Simulation summary

At the r²SCAN level, ScMg5Au4 [Pmn21] shows a density of 8.50 g/cm³, an energy above competing phases of 30 meV/atom, a cohesive energy of 3.21 eV/atom and a states at Fermi level of 0.39 per eV per atom. At the r²SCAN level, CaAuZn [Pnma] shows a density of 7.94 g/cm³, an energy above competing phases of -34 meV/atom, a cohesive energy of 2.99 eV/atom and a states at Fermi level of 0.53 per eV per atom. According to r²SCAN, NaNi5O6 (sodium nickel oxide) [#12] has a density of 6.22 g/cm³, an energy above competing phases of 27 meV/atom, a cohesive energy of 4.67 eV/atom and a states at Fermi level of 0.42 per eV per atom. At the r2SCAN+rVV10 level, alpha-Cs2CdI4 [P21/m] shows a density of 4.43 g/cm³, an energy above competing phases of -5 meV/atom and a cohesive energy of 2.59 eV/atom. At the r²SCAN level, MnAuGa [P-62m] shows a density of 10.74 g/cm³, an energy above competing phases of 3 meV/atom, a cohesive energy of 3.44 eV/atom and a states at Fermi level of 0.24 per eV per atom. According to r²SCAN, Ba2ClP [#166] has a density of 3.98 g/cm³, an energy above competing phases of -53 meV/atom and a cohesive energy of 4.16 eV/atom. Experiment gives Ba2ClP (R-3m) a density of 4.01 g/cm³ (anti-α-NaFeO2 type). At the r²SCAN level, BN2Sc [#122] shows a density of 4.05 g/cm³, an energy above competing phases of 500 meV/atom and a cohesive energy of 6.23 eV/atom. At the r2SCAN+U level, VMoO3 [R-3] shows a density of 5.86 g/cm³ and an energy above competing phases of -2 meV/atom. According to r2SCAN+U, Ba3Fe4CrO12 (barium iron chromium oxide) [#5] has a density of 4.47 g/cm³ and an energy above competing phases of 9 meV/atom. According to r²SCAN, SrLa3Al8 [P-4m2] has a density of 4.41 g/cm³, an energy above competing phases of 4 meV/atom, a cohesive energy of 4.00 eV/atom and a states at Fermi level of 0.62 per eV per atom. According to r²SCAN, KNaLaTaO5 [P4/nmm] has a density of 5.51 g/cm³, an energy above competing phases of -39 meV/atom and a cohesive energy of 6.11 eV/atom. At the r2SCAN+D4 level, zircon-type ScAsO4 [I41/amd] shows a density of 4.45 g/cm³. At the r²SCAN level, ordered Ta0.5Nb0.5Tc [#225] shows a density of 12.20 g/cm³, an energy above competing phases of 1 meV/atom, a cohesive energy of 7.23 eV/atom and a states at Fermi level of 0.28 per eV per atom. According to r²SCAN, hexagonal GaMnPt [#194] has a density of 11.74 g/cm³, an energy above competing phases of -40 meV/atom, a cohesive energy of 4.57 eV/atom and a states at Fermi level of 0.30 per eV per atom. At the GGA-PBE level, La2NiO3F2 [Cccm] shows a density of 6.46 g/cm³, an energy above competing phases of 176 meV/atom and a cohesive energy of 6.03 eV/atom. At the r²SCAN level, RbAg2As (rubidium silver arsenide) [#129] shows a density of 5.34 g/cm³ and a cohesive energy of 2.65 eV/atom. According to GGA-PBE, Hf5Nb2Te4 (hafnium niobium telluride) [#107] has a density of 9.55 g/cm³, an energy above competing phases of 9 meV/atom, a cohesive energy of 5.58 eV/atom and a states at Fermi level of 0.86 per eV per atom. At the r²SCAN level, CaRh2IrB2 (calcium rhodium iridium boride) [#65] shows a density of 9.72 g/cm³, a cohesive energy of 6.09 eV/atom and a states at Fermi level of 0.16 per eV per atom. According to r²SCAN, GdCoGe [Pnma] has a density of 8.88 g/cm³, an energy above competing phases of 42 meV/atom, a cohesive energy of 4.78 eV/atom and a states at Fermi level of 0.71 per eV per atom. At the GGA-PBE level, Cs4CrS4 (cesium chromium sulfide) [#114] shows a density of 3.41 g/cm³, an energy above competing phases of -51 meV/atom and a cohesive energy of 3.15 eV/atom. According to r²SCAN, Tl2Pb3Se4 (thallium lead selenide) [#164] has a density of 8.10 g/cm³, an energy above competing phases of -2 meV/atom and a cohesive energy of 3.13 eV/atom. At the r2SCAN+D4 level, BrCl2HO2 [#4] shows a density of 2.25 g/cm³ and an energy above competing phases of 250 meV/atom. At the GGA-PBE level, Hf3Ir2 [P4/mbm] shows a density of 15.86 g/cm³, an energy above competing phases of 122 meV/atom, a cohesive energy of 7.47 eV/atom and a states at Fermi level of 1.14 per eV per atom. At the r2SCAN+rVV10 level, Na4P2S7 [#8] shows a density of 2.19 g/cm³, an energy above competing phases of 27 meV/atom and a cohesive energy of 3.46 eV/atom. At the GGA-PBE level, half-Heusler BiGdNi shows a density of 10.10 g/cm³, an energy above competing phases of -51 meV/atom and a cohesive energy of 4.34 eV/atom. According to r2SCAN+rVV10, TlCuSe (thallium copper selenide) [#63] has a density of 7.45 g/cm³ and a cohesive energy of 3.26 eV/atom. At the r²SCAN level, Na2WReO6 (sodium tungsten rhenium oxide) [#225] shows a density of 7.35 g/cm³, an energy above competing phases of 38 meV/atom, a cohesive energy of 5.56 eV/atom and a states at Fermi level of 0.09 per eV per atom. At the r²SCAN level, the Ca-Au-Al compound CaAu2Al [#194] shows a density of 9.04 g/cm³, an energy above competing phases of 27 meV/atom, a cohesive energy of 3.82 eV/atom and a states at Fermi level of 0.37 per eV per atom. According to r²SCAN, the Th-Pd-In compound Th2Pd2In [#127] has a density of 10.94 g/cm³, an energy above competing phases of -52 meV/atom, a cohesive energy of 5.34 eV/atom and a states at Fermi level of 0.70 per eV per atom. According to r²SCAN, Ac2CuTcO6 (actinium copper technetium oxide) [#2] has a density of 8.94 g/cm³ and a cohesive energy of 5.98 eV/atom. According to r²SCAN, Na2BaW2O8 (sodium barium tungsten oxide) [#147] has a density of 4.24 g/cm³, an energy above competing phases of 82 meV/atom and a cohesive energy of 5.80 eV/atom. According to r2SCAN+rVV10, KBiO2 (potassium bismuth oxide) [#43] has a density of 6.39 g/cm³ and a cohesive energy of 3.77 eV/atom.